DFT (PBE) gives GaAl6PAs6 (Imm2) (+1.5% shear strain between [010] and [100]) (remark: doubtful) a mean electron effective mass of 0.36 m_e. r2SCAN meta-GGA gives Ba3HfSn2O9 (P4/mmm) a volume of 14 Å³/atom. DFT (PBE) gives Hg4SSeTe2 (Cm) a formation energy of -0.2 eV/atom. DFT (PBEsol) gives V2HfCN2 (P3m1) a density of states within about 0.2 eV of the Fermi level of 0.581 states/eV per atom. DFT (PBEsol) predicts that Zn2SO (Cm) has a mean electron effective mass of 0.16 m_e. SevenNet-0 (machine-learned potential) gives Rb2Ba3Sr3 (R3m) a lowest optical phonon at the zone centre (negative if imaginary) of 39.02 cm⁻¹. GLLB-SC predicts that CdZnS2 (P3m1) (+1% uniaxial strain along [0001]) has a theoretical band gap of 2.7 eV. rVV10 gives PbSnSe2Te (R3m) a density of states within about 0.2 eV of the Fermi level of 0.407 states/eV per atom. r2SCAN meta-GGA gives Co4GeSi3 (R3) a volume of 11 Å³/atom. DFT (PBE) predicts that Zr2VIr3Si3 (Amm2) has a formation energy of -0.9 eV/atom. HSE06@PBE predicts that In2Ga3AlN6 (Pm) (-1.5% biaxial strain in the (001) plane) has a theoretical smallest direct gap of 1.597 eV. r2SCAN meta-GGA gives Co3Ni3Cd2C2 (P4mm) a density of states within about 0.2 eV of the Fermi level of 0.562 states/eV per atom, a spin polarisation near the Fermi level of -36.76 % and a largest spin moment on one atom of 1.545 μB.